First-principles data

Within LAK + Boltzmann transport with a constant mean free path, Heusler Ni2NbGa (space group Fm-3m) (r2SCAN structure) (remark: not checked against measurements; the lattice has imaginary phonons at 295 K in one or more functionals) is found to have a three-axis-averaged transverse orbital Δρ/ρ(0) at Bℓ = 100 T nm (ℓ the mean free path) of 0.57 %, a three-axis-averaged transverse orbital Δρ/ρ(0) at Bℓ = 1000 T nm (ℓ the mean free path) of 34 %, a longitudinal Lorentz-force magnetoresistance Δρ/ρ0 (three-axis mean, B × mean free path = 100 T nm) of 0.19 % and a longitudinal Lorentz-force magnetoresistance Δρ/ρ0 (three-axis mean, B × mean free path = 1000 T nm) of 3.7 %.
monoclinic (P21/c) HfO₂ with Al on 6.25% and Sc on 6.25% of cation sites and compensating vacancies on 3.12% of O sites (zero pressure, one Hf₂₈Al₂Sc₂O₆₂ SQS) was studied in GGA-PBEsol, where its εr^S (static, mean) equals 18.3, its lowest principal clamped static permittivity ε^S equals 15.6, its median principal value of the static relative permittivity tensor, constant strain equals 18.9 and its greatest principal value of the static relative permittivity tensor at zero strain change equals 20.5.
An N atom (in NH2; bonded to 2 H, and to 2 Ru of the surface) of the adsorbed product of the step NH3 → NH2* + H* (NH3 dissociates at a bond to H) on Ru(0001)-(2×2) with 0.25 ML of O in hcp sites (adsorption density 0.99 nm⁻²) was studied in PBEsol ΔSCF on r²SCAN+rVV10 geometries (remark: the product may have lower forms), where its N 1s BE (vs. EF, one-point calibration to experiment) equals 398.11 eV.
the reaction of TiCl₄ with H₂O₂ to form Ti(OOH)Cl₃ and HCl in the gas phase was studied in PBE0-D3(BJ)//ωB97X-D3(BJ) (remark: the same calculation in ωB97M-V missed its lab check on activation energies), where its singlet TS enthalpy relative to isolated reactants (T = 298 K) equals 21.9 kJ/mol.
B-substituted wurtzite AlN (16.7% cation-site substitution) ((0001) film, -3% biaxial strain, one Al₄₀B₈N₄₈ SQS, single-domain) was studied in GGA-PBEsol (remark: not checked against measurements; linear only in small strains), where its piezoelectric tensor component e31 equals -0.79 C m⁻², its piezoelectric tensor component e15 equals -0.53 C m⁻² and its effective e31 of a clamped film equals -0.52 C m⁻².
Within ωB97M-V//ωB97X-D3(BJ), the appearance of Cl⁺ from gaseous NbOCl under electron impact (co-products: NbO + 2 e⁻) (remark: not checked against measurements) is found to have a minimum energy thermochemically required for the reaction at 0 K of 17.55 eV.
A Ga atom (neighbours O at 1.83, 1.83 and 1.87 Å; H at 1.62 Å; nearest metal Ga at 3.03 Å; 1.62 Å from the defect) at an O vacancy holding one H (charge -1; as H on metal; the missing O was bonded to 2 In and 1 Ga; nearest metals Ga at 1.8 Å, In at 2.2 Å, In at 2.5 Å, Ga at 3.2 Å and In at 3.5 Å) in low-density amorphous InGaZnO₄ (5.24 g/cm³) was studied in LAK ΔSCF on r²SCAN geometries (remark: not checked against measurements; a learned potential made the glass; metals trap two of the electrons, and in HSE06 such forms are almost never as stable as charge +1; includes a lasting rearrangement of the glass; without the cell's charged background, about 0.2 eV higher per unit of positive charge), where its Ga 2p XPS binding energy shift vs. the mean over Ga atoms in the defect-free film equals 0.19 eV.
Within rev-vdW-DF2, adsorbed C2 on the Si-terminated (011) facet of PtSi (axes chosen so that b < a < c) is found to have a net Bader charge of the adsorbate of -1.40 e, an adsorption-induced work function shift Δφ for a surface area of 1.58 nm² per adsorbate of 0.07 eV and an ω_max of the adsorbate (harmonic) of 1820 1/cm.